Compound & Symmetry & System & Method & E$_{surf}$ [J/m2] \\
\hline
Nb$_{5}$W$_{3}$ & R$\bar{3}$m, #166 & (01$\bar{1}$8)-oriented surface & r2SCAN & 2.66 \\